DFT results

[r²SCAN+SOC] Hf2Ti3Ge4 (space group P21/c), (010) surface, 3.4 Å film: DOS within ~0.2 eV of EF = 0.781 states/eV per atom
[DFT-r2SCAN] (10-10)-oriented TiTaC2 surface (space group P-3m1, No. 164), 3.6 Å thick film: DOS within ~0.2 eV of EF = 0.390 states/eV per atom
[DFT (LDA)] (101)-oriented HfCuGe2 surface (space group P4/nmm, No. 129), 10.4 Å thick film: DOS within ~0.2 eV of EF = 0.528 states/eV per atom
[DFT (LDA)] Y3ZnGa2 (space group P-3m1), (10-10) surface, 4.3 Å film (remark: doubtful): DOS within ~0.2 eV of EF = 0.845 states/eV per atom
[DFT (LDA)] (100)-oriented BaZrIr surface (space group P4/nmm, No. 129), 9.3 Å thick film: DOS within ~0.2 eV of EF = 1.199 states/eV per atom
[v2-sregTM] ZrCd (space group P4/nmm), (101) surface, 8.7 Å film: DOS within ~0.2 eV of EF = 1.023 states/eV per atom
[DFT-HSE06] Pt7AlGe2 (space group I4/mmm, No. 139): DOS within ~0.2 eV of EF = 0.333 states/eV per atom
[DFT-HSE06] Mn2Fe3Pd3Ni2 (space group P4mm), (110) surface, 5.7 Å film (remark: not the ground state): DOS within ~0.2 eV of EF = 0.248 states/eV per atom, largest single-site spin moment (m_max) = 4.547 μ_B